Calculations on Ca3Ga [P4/mmm] with PET-OMat-S (machine-learned potential) yield a Hill shear modulus of 15.47 GPa, a Hill-averaged Young's modulus of 38.25 GPa, a C11 of 48.37 GPa, a C12 of 17.73 GPa, a C13 of 14.80 GPa and a C33 of 31.61 GPa.
Calculations on Sc2AgCu2 [I4/mmm] with r2SCAN yield a ρ_calc of 6.383 g/cm^3, a mean NN distance of 2.712 Å and an average distance from the Ag site to its 14 nearest neighbors of 3.095 Å.